DFT results

With DFT-r2SCAN, we obtain for Co2 Fe1 Ni1 Zr2 [C2/m, monoclinic] (at the lattice parameters of Zr₂Co₂NiPd) an average nearest-neighbor distance of 2.600 Å and a ⟨dNN⟩ (Fe site, 6-fold coordination) of 2.508 Å.
Calculations on C5 Ge3 [P1, triclinic] with DFT (LDA) yield an electronic DOS in a window of about ±0.2 eV centered on the Fermi energy of 0.058 states/eV per atom.
Calculations on Ba1 Nb1 O8 P2 [C2/m, monoclinic] (+2.25% [100] uniaxial strain) with OFR2 (remark: doubtful: a missing or small moment may come from starting with too little spin, or none) yield an electronic DOS in a window of about ±0.4 eV centered on the Fermi energy of 0.498 states/eV per atom.
With DFT-PBEsol, we obtain for Al3 Fe4 [I4/mmm, tetragonal] (+3% [001] uniaxial strain) a magnetic moment of 1.03 μB per atom.
With DFT-HSE06, we obtain for Au (gold) an electronic DOS in a window of about ±0.2 eV centered on the Fermi energy of 0.236 states/eV per atom and an avg. Fermi velocity vF of 16.27 10⁵ m/s.
Calculations on Au1 Pt1 [R3̄m, rhombohedral] (at the lattice parameters of PtPd) with DFT (LDA) yield an electronic DOS in a window of about ±0.2 eV centered on the Fermi energy of 0.564 states/eV per atom and an avg. Fermi velocity vF of 6.773 10⁵ m/s.
Calculations on Zn3CdBi2P2N8 [P1] with HISS yield a calculated Eg of 2.59 eV.
Calculations on Co2 Sn3 [P3̄m1, trigonal] (at the lattice parameters of Co₂In₃) with AM05+SOC yield an electronic DOS in a window of about ±0.2 eV centered on the Fermi energy of 0.549 states/eV per atom.